- CS2 in P4_2/mnm: r²SCAN+rVV10 (remark: doubtful) hole mass (harmonic mean over directions) 1.147 m_e
- Cs4ZnCdSb2H2 in Pm: r2SCAN meta-GGA (remark: doubtful) mean electron effective mass 0.41 electron masses